Simulation summary

a (001) superlattice of perovskite SrTiO3 and SrZrO3, 3 and 1 cation planes in turn, stress-free, space group Pc by r2SCAN+rVV10 (remark: not checked against measurements; its symmetry isn't settled) -> O weight at the valence band maximum (VBM) 0.98, Ti-projected weight of the conduction band edge 0.90, O-projected weight of the conduction band edge 0.07
perovskite-type SrTiO$_3$ in which neodymium replaces 1 of the strontium atoms and aluminum replaces 1 of the titanium atoms in 8 formula units, stress-free P1 structure, one SQS configuration by r2SCAN+rVV10 (remark: not checked against measurements; 4f levels left out) -> O weight at the valence band maximum (VBM) 0.97, Ti-projected weight of the conduction band edge 0.94
perovskite-type BaZrO$_3$ in which zinc replaces 1 of the zirconium atoms and lanthanum replaces 2 of the barium atoms in 8 formula units, stress-free P1 structure, lowest-energy arrangement identified by r2SCAN+rVV10 (remark: not checked against measurements) -> O weight at the valence band maximum (VBM) 0.75, Zn weight at the valence band maximum (VBM) 0.21, Zr-projected weight of the conduction band edge 0.84, La-projected weight of the conduction band edge 0.06, O-projected weight of the conduction band edge 0.06
anatase TiO$_2$ supercell of 12 formula units containing 4 V substituted for Ti and 1 Ti vacancy, stress-free P1 structure, lowest-energy arrangement identified by r2SCAN+rVV10 (remark: not checked against measurements) -> O weight at the valence band maximum (VBM) 0.97, V-projected weight of the conduction band edge 0.62, Ti-projected weight of the conduction band edge 0.23, O-projected weight of the conduction band edge 0.16
rutile TiO2 with 4 V for Ti and 1 Ti vacancy in 16 formula units, lowest arrangement found, stress-free, space group C2 by r2SCAN+rVV10 (remark: not checked against measurements) -> O weight at the valence band maximum (VBM) 0.95, V-projected weight of the conduction band edge 0.56, Ti-projected weight of the conduction band edge 0.32, O-projected weight of the conduction band edge 0.12
Ruddlesden-Popper Sr4Zr3O10, (001) film at +2% biaxial strain, space group P21/c by r2SCAN+rVV10 (remark: not checked against measurements; the Ruddlesden-Popper cell can't hold tilts that may lower it) -> O weight at the valence band maximum (VBM) 0.96, Zr-projected weight of the conduction band edge 0.84, Sr-projected weight of the conduction band edge 0.10, O-projected weight of the conduction band edge 0.05
perovskite BaTiO$_3$ with 2 Na substituting for Ba and 1 O vacancy per 8 formula units, cell relaxed to zero stress, most favorable configuration found, in space group Pm by r2SCAN+rVV10 (remark: not checked against measurements) -> O weight at the valence band maximum (VBM) 0.99, Ti-projected weight of the conduction band edge 0.94, O-projected weight of the conduction band edge 0.05
perovskite SrTiO3 with 4 Nd for Sr and 4 Al for Ti in 8 formula units, one quasi-random cell, stress-free, space group Cc by r2SCAN+rVV10 (remark: not checked against measurements; 4f levels left out) -> O weight at the valence band maximum (VBM) 0.96, Ti-projected weight of the conduction band edge 0.89, O-projected weight of the conduction band edge 0.09